DFT results

Compound & Space group & System & Functional & Remark & ΔH_f [eV/atom] & lab value \\
\hline
ordered Zr0.5Hf0.5Si0.5Ge0.5 & Pmmm & - & PBE & - & -0.54 & - \\
InAlPSb & Pmm2 & - & PBEsol & - & -0.17 & - \\
CaGeH4 & P-6m2 & - & PET-MAD-S 1.6 (machine-learned potential) & doubtful: it relaxed to a cell whose proportions differ from the given one's by over 8% & 0.17 & - \\
GeSi11 & C2 & - & PET-OMAD-S (machine-learned potential) & - & 0.00 & - \\
NaPb & R-3m & - & optB88-vdW & - & -0.12 & NaPb (I41/acd): formation enthalpy -11 kcal/mol, or -0.239 eV/atom (298 K) \\
Cd5HgS6 & P3m1 & - & PBE & doubtful: it includes the strain energy of another functional's geometry & -0.55 & - \\
Au2AgIn & P-6m2 & - & r²SCAN & doubtful: it includes the strain energy of another functional's geometry & -0.09 & - \\
CuPt-ordered In0.5Al0.5P & R3m & - & PBE & - & -0.41 & - \\
BaVCr2O7 & Pmmn & - & PBE+U & - & -2.34 & - \\
ordered InP0.375As0.625 & Pm & Pm site ordering, fraction of unlike pairs = 46% & r²SCAN & - & -0.38 & - \\
ZrSn2Si3O12 & P1 & - & PBE & doubtful: it includes the strain energy of another functional's geometry & -2.32 & - \\
PtNi3Ge2Si2 & P4mm & - & PBE & - & -0.34 & - \\